## Pt2Ag2Au3 (space group C2/m, No. 12)
r2SCAN results
(ρλ)_max (worst transport axis): 14.3 ×10⁻¹⁶ Ω m²

## C20H16Cd2N10O16 (space group P-1, No. 2)
r2SCAN+rVV10 results
minimum oxygen–hydrogen bond distance d_min: 0.97 Å
minimum carbon–hydrogen bond distance d_min: 1.08 Å
minimum oxygen–nitrogen bond distance d_min: 1.23 Å
minimum carbon–oxygen bond distance d_min: 1.25 Å
minimum carbon–nitrogen bond distance d_min: 1.32 Å
smallest carbon–carbon separation d_min: 1.38 Å

## CoN (space group F-43m)
r2SCAN results
Drude plasma energy ħΩ_p: 4.88 eV
Fermi-surface rms average of vF: 4.35 ×10⁵ m/s
ρλ: 9.33 ×10⁻¹⁶ Ω m²

## Sr2PtSbN (space group P4/mmm, No. 123)
r2SCAN+rVV10 results
EFG Vzz (Sr): 3.44 ×10²¹ V/m²
asymmetry parameter of the electric field gradient at Sr: 0.44
magnitude of CQ(Sr): 25.4 MHz
highest NQR transition frequency for Sr: 4.17 MHz
EFG Vzz (Sb): 33.0 ×10²¹ V/m²
asymmetry parameter of the electric field gradient at Sb: 0.00

## Ni2GaSi3 (space group C222_1, No. 20)
r2SCAN results
average volume per atom: 13.0 A^3/atom

## NiMn2I6 (space group C2/m)
r2SCAN+U+rVV10 results
magnitude of the Ni spin magnetic moment with spin-orbit coupling: 1.53 μB
magnitude of the Mn spin magnetic moment with spin-orbit coupling: 4.61 μB
spin contribution to the total magnetic moment with SOC: 8.01 μB per formula unit

## Zr5Si2Sb2 (space group Cmce, No. 64)
r2SCAN results
wavelength of the dip in reflectivity: 440 nm
R_min at the reflectivity dip: 40 %

## ordered PtSe0.5S1.5 (space group C2/m, No. 12)
r2SCAN+rVV10 results
density-of-states mass md* for holes: 3.5 m_e
effective density of states for holes at T = 300 K: 1.6e+20 cm^-3
energy spacing of the two uppermost valence bands: 0.09 eV